First-principles data

| compound | symmetry | method | band gap of the bands used, in HSE06 with spin-orbit coupling [eV] |
|---|---|---|---|
| AgAlTe4Zn2 | I-42m | r²SCAN's bands fitted to HSE06's (with spin-orbit coupling) | 1.98 |
| AsCaRb | P4/nmm | r²SCAN's bands fitted to HSE06's (with spin-orbit coupling) | 2.09 |